r2SCAN gives O-deficient site (V_O) with 2 F added, close to the a-HfO2/a-In2O3 interface (within non-crystalline In2O3, 2.4 Å from interface no. 1) (remark: one site in one model; a lower structure may be missing; not checked against measurements) an interstitial-F binding energy (positive if bound) relative to 2 separate F_i 5.8 Å into amorphous In2O3, Fermi energy at the a-In2O3 VBM of 1.63 eV.